Calculated properties

NiTiTeO6 (P-31c) was studied in r2SCAN+U, where its G-modulus equals 72 GPa and its modulus of elasticity in tension equals 185 GPa.

Within HSE, CdGe2O5 (Cmcm) is found to have a volume of 12 Å3/atom.